DFT results

According to r2SCAN, from the optical spectrum, Mg3Pt3Ge2Sb [I-4m2] has a conduction-electron plasma energy of 6.04 eV.